Task: estimate the r²SCAN result for a single iron impurity atom in FeSi-type cobalt monosilicide.
Answer: heat of solution of iron on the silicon sublattice 0.55 eV, Si-site substitutional solution enthalpy of Fe at solute saturation 1.25 eV and misfit volume of substitutional iron on the silicon sublattice 3.1 Å3